First-principles data

Within r²SCAN molecular dynamics, the recoil ejection of Br from the surface of initially clean Cu(111) surface with Br at a coverage of 9.1 × 10¹⁴ cm⁻² (outward normal impulse on an outermost bromine atom bound to 1 surface copper atom, recoil energy 2.922 eV, one trajectory in a 0.66 nm² simulation cell at 0 K) is found to have a rise of the Br (at 22.33 fs) of 0.57 Å, a rise of the Br (at 42.46 fs) of 1.01 Å, a rise of the Br (at 71.3 fs) of 1.53 Å, a rise of the Br (at 106.13 fs) of 2.04 Å and a rise of the Br (at 147.98 fs) of 2.53 Å.
gaseous CBr3 was studied in PBE0-D3(BJ), where its C-Br distance (centre to ligand) equals 1.862 Å, its intrinsic atomic orbital charge on the central C equals -0.32 e and its Bader charge on the central C equals -0.11 e.